{"compound": "bare TiN(100)", "system": "WF6 adsorbed on a full inhibitor layer of acetic acid (bound by AcOH → C2H3O2* + ½ H2; 5.6 per nm²), less one molecule per cell,, 1.78 nm² cell", "method": "r2SCAN+rVV10", "shortest distance from the molecule's F to the surface's Ti [Å]": 2.11, "height of the precursor's W above the undisturbed layer's top heavy atom [Å]": -0.6, "net Bader charge of the adsorbed molecule [e]": -0.97}